First-principles data

BaLaPd₂As₂ (P3̄m1, No. 164)
functional: r2SCAN
heat of formation: -1.3 eV per atom

MnPdNi₄ (F4̄3m, No. 216)
functional: PBEsol+SOC
magnetic moment: 0.9 μB/atom

Mn₂Fe (C2/c, No. 15)
functional: MEAM (force field)
remark: without LO-TO splitting
highest optical phonon frequency at Γ: 236 cm⁻¹

ZrTi₂CdIn₂ (I4/mmm, No. 139)
functional: HSE06
average volume per atom: 20 Å³/atom